Simulation summary

formula & system & method & remark & ΔBE(In 3d) relative to the In mean in the defect-free film [eV] \\
\hline
InGaZnO$_{4}$ in the amorphous state & In atom (with a share of the trapped electrons; neighbours O at 2.18, 2.22, 2.25, 2.25 and 2.34 Å; nearest metal In at 3.04 Å; 5.46 Å from the defect) at interstitial H (charge -1; as a hydroxyl; nearest metals Zn at 2.6 Å, Zn at 2.7 Å, In at 2.7 Å, In at 2.9 Å and Zn at 3.4 Å) & LAK ΔSCF on r2SCAN geometries & not checked against measurements; a learned potential made the glass; it may ionize in a larger cell; metals trap two of the electrons, and in HSE06 such forms are almost never as stable as charge +1; without the cell's charged background, about 0.2 eV higher per unit of positive charge & -0.47 \\